First-principles data

Co5Gd2IrPt4 (Immm, no. 71) by PBEsol+DMFT => largest persistent d-electron local moment in the paramagnet 1.217 μB, largest instantaneous d-electron local moment 1.746 μB, QP mass enhancement 2.645
AuPdSn (F-43m) by PBEsol+DMFT => largest persistent d-electron local moment in the paramagnet 0.018 μB, largest instantaneous d-electron local moment 0.667 μB, QP mass enhancement 1.018
Cu3Au-type NiPt3, +6.75% shear deformation between [110] and [001] by PBEsol+DMFT => largest persistent d-electron local moment in the paramagnet 0.488 μB, largest instantaneous d-electron local moment 1.078 μB, QP mass enhancement 1.721
VW2Zr (P4/mmm, no. 123) by PBEsol+DMFT => largest persistent d-electron local moment in the paramagnet 0.173 μB, largest instantaneous d-electron local moment 1.765 μB, QP mass enhancement 1.061
MgRuPdIn (F-43m) by PBEsol+DMFT => largest persistent d-electron local moment in the paramagnet 0.154 μB, largest instantaneous d-electron local moment 1.401 μB, QP mass enhancement 1.254
Ca2Co2Mg (Immm, no. 71), lattice parameters set to Ca2MgRh2 values by PBEsol+DMFT => largest persistent d-electron local moment in the paramagnet 0.756 μB, largest instantaneous d-electron local moment 1.413 μB, QP mass enhancement 2.731
BrNTi (R-3m, no. 166), lattice parameters set to ZrNBr values by PBEsol+DMFT => largest persistent d-electron local moment in the paramagnet 0.009 μB, largest instantaneous d-electron local moment 1.322 μB
VNi5 (Cmmm) by PBEsol+DMFT => largest persistent d-electron local moment in the paramagnet 0.201 μB, largest instantaneous d-electron local moment 1.893 μB, QP mass enhancement 1.529
CaMn2P2 (P-3m1) by PBEsol+DMFT => largest persistent d-electron local moment in the paramagnet 2.935 μB, largest instantaneous d-electron local moment 3.249 μB
B20 RhSi (P213) by PBEsol+DMFT => largest persistent d-electron local moment in the paramagnet 0.000 μB, largest instantaneous d-electron local moment 1.160 μB, QP mass enhancement 1.064
OTi2Zr (Cmmm, no. 65) by PBEsol+DMFT => largest persistent d-electron local moment in the paramagnet 0.091 μB, largest instantaneous d-electron local moment 1.593 μB, QP mass enhancement 1.139
Fe2LaMn2P4Y (C222, no. 21) by PBEsol+DMFT => largest persistent d-electron local moment in the paramagnet 0.309 μB, largest instantaneous d-electron local moment 1.897 μB, QP mass enhancement 1.301
NTi (P-6m2, no. 187) by PBEsol+DMFT => largest persistent d-electron local moment in the paramagnet 0.219 μB, largest instantaneous d-electron local moment 1.431 μB, QP mass enhancement 1.289
cubic perovskite BaMoO3 (Pm-3m), +1.2% biaxial strain in the (001) plane by PBEsol+DMFT => largest persistent d-electron local moment in the paramagnet 0.631 μB, largest instantaneous d-electron local moment 1.816 μB, QP mass enhancement 1.646
CaCuO2 (P4/mmm), +1.5% uniaxial strain along [110], other dimensions held by PBEsol+DMFT => largest persistent d-electron local moment in the paramagnet 0.242 μB, largest instantaneous d-electron local moment 0.793 μB, QP mass enhancement 2.089
CNNb4 (C2/m, no. 12) by PBEsol+DMFT => largest persistent d-electron local moment in the paramagnet 0.096 μB, largest instantaneous d-electron local moment 1.684 μB, QP mass enhancement 1.092